compound & space group & case & functional & relative volume change [%] \\
\hline
Cu3Se2 & R32 & at 12 GPa & r2SCAN meta-GGA & -10.91 \\
Lu3CuGeS7 & P63 & under 5 GPa & HSE06 hybrid DFT & -6.912 \\
RhIn3 & P42/mnm & under 8 GPa & r2SCAN meta-GGA & -7.321 \\
gallium(II) sulfide & R-3m & under 4 GPa & HSE06+D3 & -10.61 \\
Ca2Rh3Pt & R-3m & at 7.5 GPa & r2SCAN meta-GGA & -4.644 \\
YLu5Ru4Ni2 & I4/mmm & under 3 GPa & r2SCAN meta-GGA & -2.349 \\
CaGaSn & P63/mmc & under 3 GPa & r2SCAN meta-GGA & -5.749 \\
In6GaP2Sb5 & R3m & under 1.5 GPa & r2SCAN meta-GGA & -2.885 \\
Nb2Cu & P63/mmc & under 10 GPa & r2SCAN meta-GGA & -4.936 \\
In2GaSe2S & P3m1 & at 1.5 GPa & HSE06+D3 & -5.587 \\
Cr5Ga2C3 & R-3m & under 8 GPa & r2SCAN meta-GGA & -3.377 \\
Ni3Sb & P63/mmc & under 10 GPa & r2SCAN meta-GGA & -4.673 \\